Crystal  Symmetry  Case  Theory  Remark  Result
wurtzite MgTe  P63mc  (10-10) surface, 7.9 Å film  r2SCAN  -  E_vac − E_CBM 2.98 eV
WMoS2Se2  P-6m2  neutral Mo vacancy, 24-atom cell  PBE+D3(BJ)  doubtful: the moment doesn't fit the electron count, so bands are partly filled on this k-mesh  cell spin magnetic moment 1.81 μ_B; largest atomic spin magnetic moment 0.204 μ_B
CdI2-type HfS2  -  sheet, 3 monolayers  LDA  -  E_vac − E_CBM 5.53 eV
tetragonal NbN  I41md, tetragonal  -  PBE  -  cell length a 2.910 Å; c 10.33 Å